According to r²SCAN ΔSCF on r²SCAN+rVV10 geometries, a surface Hf atom (bonded to 6 O, and to C of the adsorbate; 1.6 Å below the adsorbate-free surface's top heavy atom) beside intact adsorbed pyrrole on monoclinic HfO₂(1̄11) hydroxylated to 2.3 bridged and 2.3 terminal OH groups/nm² (areal coverage of 0.76 per square nanometer) (remark: its lab check passed, but had no case like this; less sure for a transition metal in a compound) has a core-level Hf 4f7/2 binding-energy shift (relative to the substrate's own line) of 0.17 eV, an initial-state part of the Hf 4f7/2 shift (relative to the substrate's own line) of 0.19 eV and a final-state (screening) part of the Hf 4f7/2 shift (relative to the substrate's own line) of -0.02 eV.